Within DFT-r2SCAN, a Zn atom (bonded to 4 O; 3.81 Å from the defect) at an O vacancy holding one H (charge +1; as H on metal; the missing O was bonded to 4 Zn; nearest metals Zn at 1.8 Å, Zn at 1.9 Å, Zn at 1.9 Å, Zn at 2.7 Å and Ga at 3.8 Å) in amorphous oxide of Ga and Zn in the atomic ratio 1:5 (remark: such values missed their lab check; a learned potential made the glass) is found to have a ⁶⁷Zn quadrupolar coupling constant C_Q of -33.2 MHz and an electric field gradient asymmetry parameter of 0.89.
A Zn atom (bonded to 4 O; 3.95 Å from the defect) at interstitial H (charge -1; as a hydroxyl; nearest metals Zn at 2.4 Å, Ga at 2.6 Å, In at 2.6 Å, In at 2.9 Å and Zn at 3.2 Å) in InGaZnO4 (amorphous) was studied in HSE06 on r2SCAN geometries (remark: such values missed their lab check; a learned potential made the glass; it may ionize in a larger cell; metals trap two of the electrons, and in HSE06 such forms are almost never as stable as charge +1; includes a lasting rearrangement of the glass; the sign means little, as η is near 1), where its ⁶⁷Zn quadrupolar coupling constant C_Q equals 20.9 MHz.
A Zn atom (bonded to 4 O; 1.92 Å from the defect) at an O vacancy (charge +2; the missing O was bonded to 1 In and 3 Zn; nearest metals Zn at 1.9 Å, Zn at 2.1 Å, In at 2.2 Å, Zn at 2.5 Å and Zn at 3.6 Å) in amorphous phase of In-Ga-Zn-O with 1:1:4 cation stoichiometry was studied in LAK on r2SCAN geometries (remark: such values missed their lab check; a learned potential made the glass), where its ⁶⁷Zn quadrupolar coupling constant C_Q equals 24.6 MHz.
A Zn atom (bonded to 4 O; 3.98 Å from the defect) at an O vacancy holding one H (charge -1; as H on metal; the missing O was bonded to 4 Zn; nearest metals Zn at 1.8 Å, Zn at 1.9 Å, Zn at 2.2 Å, Zn at 2.8 Å and Zn at 3.4 Å) in amorphous oxide of In and Zn in the atomic ratio 1:5 was studied in HSE06 on r2SCAN geometries (remark: such values missed their lab check; a learned potential made the glass; it may ionize in a larger cell; metals trap two of the electrons, and in HSE06 such forms are almost never as stable as charge +1), where its ⁶⁷Zn quadrupolar coupling constant C_Q equals -27.7 MHz.
A Zn atom (bonded to 5 O; 2.49 Å from the defect) at interstitial H (charge +1; as a hydroxyl; nearest metals In at 2.3 Å, Zn at 2.5 Å, In at 2.6 Å, Zn at 3.0 Å and In at 3.1 Å) in amorphous In-Ga-Zn oxide (In:Ga:Zn = 2:1:3) was studied in HSE06 on r2SCAN geometries (remark: such values missed their lab check; a learned potential made the glass), where its ⁶⁷Zn quadrupolar coupling constant C_Q equals -17.7 MHz.
Within LAK on r2SCAN geometries, a Zn atom (bonded to 4 O; 3.56 Å from the defect) at interstitial H (charge -1; as H on metal; nearest metals In at 1.8 Å, Ga at 2.2 Å, Ga at 2.7 Å, Zn at 3.1 Å and In at 3.1 Å) in amorphous phase of In-Ga-Zn-O with 1:2:1 cation stoichiometry (remark: such values missed their lab check; a learned potential made the glass; usually not the lowest form at this charge) is found to have a ⁶⁷Zn quadrupolar coupling constant C_Q of -14.6 MHz.
Within LAK on r2SCAN geometries, a Zn atom (bonded to 5 O; 3.66 Å from the defect) at interstitial H (charge -1; as H on metal; nearest metals Zn at 1.6 Å, Zn at 1.8 Å, In at 2.2 Å, Zn at 2.6 Å and Zn at 3.4 Å) in amorphous oxide of In and Zn in the atomic ratio 1:3 (remark: such values missed their lab check; a learned potential made the glass; usually not the lowest form at this charge; includes a lasting rearrangement of the glass) is found to have a ⁶⁷Zn quadrupolar coupling constant C_Q of -8.9 MHz.
Within HSE06 on r2SCAN geometries, a Zn atom (bonded to 4 O; 2.72 Å from the defect) at an O vacancy holding one H (charge -1; as H on metal; the missing O was bonded to 1 In and 2 Zn; nearest metals Zn at 1.6 Å, Zn at 1.9 Å, In at 2.0 Å, Zn at 3.0 Å and Zn at 3.1 Å) in amorphous phase of In-Ga-Zn-O with 1:1:2 cation stoichiometry (remark: such values missed their lab check; a learned potential made the glass; it may ionize in a larger cell; metals trap two of the electrons, and in HSE06 such forms are almost never as stable as charge +1) is found to have a ⁶⁷Zn quadrupolar coupling constant C_Q of -37.0 MHz.
Within DFT-r2SCAN, a Zn atom (bonded to 4 O; 3.68 Å from the defect) at an O vacancy holding one H (charge +1; as H on metal; the missing O was bonded to 2 In and 2 Zn; nearest metals Zn at 2.0 Å, In at 2.2 Å, Zn at 2.2 Å, In at 2.3 Å and Ga at 3.7 Å) in amorphous phase of In-Ga-Zn-O with 5:1:6 cation stoichiometry (remark: such values missed their lab check; a learned potential made the glass) is found to have a ⁶⁷Zn quadrupolar coupling constant C_Q of -17.2 MHz and an electric field gradient asymmetry parameter of 0.87.
A Zn atom (bonded to 5 O at 1.93 to 2.41 Å) in amorphous oxide of In and Zn in the atomic ratio 1:1 (defect-free, quenched sample 1) was studied in HSE06 on r2SCAN geometries (remark: such values missed their lab check; a learned potential made the glass), where its ⁶⁷Zn quadrupolar coupling constant C_Q equals 22.4 MHz.
A Zn atom (bonded to 4 O at 1.92 to 2.08 Å) in amorphous phase of In-Ga-Zn-O with 2:1:2 cation stoichiometry (defect-free, quenched sample 2) was studied in r2SCAN with semicore states (remark: such values missed their lab check; a learned potential made the glass), where its ⁶⁷Zn quadrupolar coupling constant C_Q equals -17.6 MHz.
Within HSE06 on r2SCAN geometries, a Zn atom (bonded to 4 O at 1.89 to 2.25 Å) in amorphous phase of In-Ga-Zn-O with 2:1:1 cation stoichiometry (defect-free, quenched sample 7) (remark: such values missed their lab check; a learned potential made the glass) is found to have a ⁶⁷Zn quadrupolar coupling constant C_Q of -35.9 MHz.
A Zn atom (bonded to 5 O at 1.91 to 2.27 Å) in amorphous phase of In-Ga-Zn-O with 1:3:6 cation stoichiometry (defect-free, quenched sample 1) was studied in r2SCAN with semicore states (remark: such values missed their lab check; a learned potential made the glass), where its ⁶⁷Zn quadrupolar coupling constant C_Q equals 22.7 MHz.
A Zn atom (bonded to 4 O at 1.96 to 2.03 Å) in amorphous oxide of Ga and Zn in the atomic ratio 1:2 (defect-free, quenched sample 2) was studied in LAK on r2SCAN geometries (remark: such values missed their lab check; a learned potential made the glass), where its ⁶⁷Zn quadrupolar coupling constant C_Q equals -14.5 MHz.
Within DFT-r2SCAN, a Zn atom (bonded to 4 O at 1.88 to 2.08 Å) in amorphous In-Zn oxide (In:Zn = 2:1) (defect-free, quenched sample 2) (remark: such values missed their lab check; a learned potential made the glass) is found to have a ⁶⁷Zn quadrupolar coupling constant C_Q of 32.0 MHz and an electric field gradient asymmetry parameter of 0.10.
Within DFT-r2SCAN, a Zn atom (bonded to 4 O at 1.92 to 2.28 Å) in amorphous phase of In-Ga-Zn-O with 1:4:1 cation stoichiometry (defect-free, quenched sample 1) (remark: such values missed their lab check; a learned potential made the glass) is found to have a ⁶⁷Zn quadrupolar coupling constant C_Q of 33.5 MHz and an electric field gradient asymmetry parameter of 0.43.
Within DFT-r2SCAN, a Zn atom (bonded to 4 O; 2.45 Å from the defect) at interstitial H (charge +1; as a hydroxyl; nearest metals Zn at 2.4 Å, In at 2.6 Å, Ga at 2.7 Å, In at 3.1 Å and In at 3.1 Å) in amorphous phase of In-Ga-Zn-O with 3:1:1 cation stoichiometry (remark: such values missed their lab check; a learned potential made the glass) is found to have a ⁶⁷Zn quadrupolar coupling constant C_Q of -27.4 MHz and an electric field gradient asymmetry parameter of 0.74.
A Zn atom (bonded to 4 O; 3.91 Å from the defect) at interstitial H (charge +1; as a hydroxyl; nearest metals Zn at 2.3 Å, Zn at 2.4 Å, Zn at 2.4 Å, In at 2.5 Å and Ga at 3.0 Å) in amorphous phase of In-Ga-Zn-O with 4:2:3 cation stoichiometry was studied in HSE06 on r2SCAN geometries (remark: such values missed their lab check; a learned potential made the glass), where its ⁶⁷Zn quadrupolar coupling constant C_Q equals -19.2 MHz.
A Zn atom (bonded to 4 O at 1.86 to 2.05 Å) in amorphous phase of In-Ga-Zn-O with 3:1:2 cation stoichiometry (defect-free, quenched sample 3) was studied in HSE06 on r2SCAN geometries (remark: such values missed their lab check; a learned potential made the glass), where its ⁶⁷Zn quadrupolar coupling constant C_Q equals -27.4 MHz.
Within HSE06 on r2SCAN geometries, a Zn atom (bonded to 4 O; to 5 O without the defect; 2.31 Å from the defect) at an O vacancy holding two H (charge +2; as one H on metal and a hydroxyl; the missing O was bonded to 1 In, 1 Ga and 2 Zn; nearest metals Ga at 1.7 Å, Zn at 2.1 Å, Zn at 2.3 Å, In at 2.8 Å and Ga at 3.5 Å) in amorphous In-Ga-Zn oxide (In:Ga:Zn = 1:3:2) (remark: such values missed their lab check; a learned potential made the glass) is found to have a ⁶⁷Zn quadrupolar coupling constant C_Q of 26.7 MHz.
A Zn atom (bonded to 3 O and 1 H; to 3 O without the defect; 1.82 Å from the defect) at interstitial H (charge -1; as H on metal; nearest metals Zn at 1.7 Å, Zn at 1.8 Å, In at 2.1 Å, Zn at 3.1 Å and Zn at 3.7 Å) in amorphous oxide of In and Zn in the atomic ratio 1:2 was studied in HSE06 on r2SCAN geometries (remark: such values missed their lab check; a learned potential made the glass; usually not the lowest form at this charge), where its ⁶⁷Zn quadrupolar coupling constant C_Q equals 32.0 MHz.